Computed values

Calculations on La₄Ni₃Pb₄ [R3] with PBEsol+DMFT at 600 K with a fixed double counting yield a magnetic-ion character at the poorer band edge in DMFT, set to 0 if gapless or if a wide band determines the gap of 0.00 %.